At the r2SCAN level, monoclinic Cs3BP2 (space group C2/c) shows a bulk elastic modulus of 16 GPa. At the r2SCAN+rVV10 level, hexagonal ordered InTe0.5S0.5 (space group P-6m2) shows a bulk elastic modulus of 27 GPa. According to r2SCAN, hexagonal BaThPd2P2 (space group P63/mmc) has a bulk elastic modulus of 94 GPa. At the r2SCAN+rVV10 level, trigonal KPt2Se3 (space group P-3m1) shows a bulk elastic modulus of 33 GPa. According to r2SCAN, RbNbSBr4 (space group C2) has a bulk elastic modulus of 10 GPa. At the r2SCAN level, orthorhombic Sc2CuSi3 (space group Fmmm) shows a bulk elastic modulus of 112 GPa. According to r2SCAN, cubic TiMnIr2 (space group Fm-3m) has a bulk elastic modulus of 234 GPa. According to r2SCAN+rVV10, In2TeO6 (space group P321) has a bulk elastic modulus of 170 GPa. According to r2SCAN+rVV10, cubic ordered Ga0.25Al0.75Sb (space group P-43m) has a bulk elastic modulus of 57 GPa. According to r2SCAN, tetragonal ScPd5Sn (space group P4/mmm) has a bulk elastic modulus of 146 GPa. At the r2SCAN level, BaSr2PbF8 (space group R-3m) shows a bulk elastic modulus of 70 GPa. At the r2SCAN level, orthorhombic Mg15Hf48GeN16 (space group Fmm2) shows a bulk elastic modulus of 126 GPa. According to r2SCAN, tetragonal Cd2OTe (space group I-42d) has a bulk elastic modulus of 66 GPa. According to r2SCAN, V6CrGa (space group Pm-3) has a bulk elastic modulus of 171 GPa. According to r2SCAN, monoclinic FeNi15Sb4 (space group P21/m) has a bulk elastic modulus of 189 GPa. According to r2SCAN, ScTi4N4 (space group I4/m) has a bulk elastic modulus of 226 GPa.